BaCoTe2O8 (#12) by r²SCAN+U => bulk over shear modulus 2.23, longitudinal sound speed 3.57 km/s, transverse sound speed 1.89 km/s, mean sound speed 2.11 km/s, Debye temperature 248 K, minimum lattice thermal conductivity 0.64 W/(m K)
Au2InSn (#59) by DFT-r2SCAN => nearest neighbours (Au–Au) 2.80 Å, nearest neighbours (Au–In) 2.85 Å, nearest neighbours (Au–Sn) 2.85 Å
HgNp(PO4)2 (#12) by DFT-r2SCAN => energy above hull 5 meV/atom, cohesive energy 5.29 eV/atom, density 5.56 g/cm³, formation energy with spin-orbit coupling -2.429 eV/atom
TlNiPu2S4 (#63) by DFT-r2SCAN => nearest neighbours (Ni–S) 2.28 Å, nearest neighbours (Pu–S) 2.71 Å, nearest neighbours (Tl–S) 3.25 Å
V2O3(SeO4)2 (#15) by DFT-r2SCAN => electrons per atom (filled shells, V 3d) 2.9, band centre from the valence band top (filled shells, V 3d) -3.08 eV, electrons per atom (filled shells, Se 4p) 1.4, band centre from the valence band top (filled shells, Se 4p) -5.49 eV, electrons per atom (filled shells, O 2p) 4.7, band centre from the valence band top (filled shells, O 2p) -2.27 eV
Ca2Au7Sn (#115) by DFT-r2SCAN => permittivity at 633 nm (ε1) -9.5, permittivity at 633 nm (ε2) 12
SrAm2(PO4)2 (R-3m) by DFT-r2SCAN => formation energy -2.99 eV/atom
C20H12N2O8 (#2) by r²SCAN+rVV10 => field gradient Vzz (N) -2.12 ×10²¹ V/m², field gradient's asymmetry (N) 0.96, quadrupole coupling size (N) 1.05 MHz, highest NQR line (N) 1.04 MHz
Li4TiSnO6 (C2) by DFT-HSE06 => computed least direct gap 5.11 eV, computed band gap with spin-orbit coupling 4.95 eV, computed least direct gap with spin-orbit coupling 5.10 eV
Rh2TiIn (#123) by DFT-r2SCAN => states at the Fermi level per eV per atom of its element (Rh 4d) 0.62, states at the Fermi level per eV per atom of its element (Ti 3d) 0.59, states at the Fermi level per eV per atom of its element (In 5s) 0.033, states at the Fermi level per eV per atom of its element (In 5p) 0.28
Ca2Pd3Sn2 (#12) by DFT-r2SCAN => states at the Fermi level per eV per atom of its element (Ca 3d) 0.26, states at the Fermi level per eV per atom of its element (Pd 4d) 0.19, states at the Fermi level per eV per atom of its element (Sn 5s) 0.044, states at the Fermi level per eV per atom of its element (Sn 5p) 0.49
C8H9F8N4NiSb (#129) by r²SCAN+rVV10 => computed least direct gap 2.18 eV, computed band gap with spin-orbit coupling 2.16 eV